Crystal  Symmetry  Theory  Atomic volume [Å^3/atom]
CaZnGeS4  I-4  GGA-PBEsol  21.6
magnesium cyanamide (MgCN2)  R-3m  r2SCAN meta-GGA  10.8
In4NPAs2  P3m1  HSE06 hybrid DFT  24.3
Co2PdNi2  C2/m  EAM (force field)  11.9
Hg5Zn2Se7  I-4m2  PET-OMat-S (machine-learned potential)  28.6
Li2InAsS4  I-42m  DFT-LDA  19.7
MgCuP  P4/nmm  r2SCAN meta-GGA  14.9
TiAgZnGa  Pmmm  r2SCAN meta-GGA  15.7